{"compound": "tetragonal ordered Sn0.5Ge0.25Si0.25O2", "space_group": "#82", "system": "in the Ti2GeSiO8 lattice", "method": "r2SCAN", "remark": "doubtful: the result may have an error that comes from the set-up or the analysis", "mean distance between the Sn site and its first-shell neighbors [Å]": 2.088}
{"compound": "monoclinic Ba4 Mg1 Sn4 Sr3", "space_group": "#6", "method": "HSE06", "mean distance between the Sn site and its first-shell neighbors [Å]": 3.528}
{"compound": "monoclinic Rb2 Sn3 Te5", "space_group": "#12", "method": "r2SCAN", "mean distance between the Sn site and its first-shell neighbors [Å]": 3.029}
{"compound": "monoclinic ordered SnSe0.5Te0.5", "space_group": "#11", "method": "rev-vdW-DF2", "mean distance between the Sn site and its first-shell neighbors [Å]": 3.060}
{"compound": "monoclinic ordered Sn0.5Ge0.5O2", "space_group": "#8", "method": "r2SCAN", "mean distance between the Sn site and its first-shell neighbors [Å]": 2.034}
{"compound": "monoclinic ordered Sn2.5Si0.5C2", "space_group": "#8", "method": "PBEsol", "mean distance between the Sn site and its first-shell neighbors [Å]": 2.495}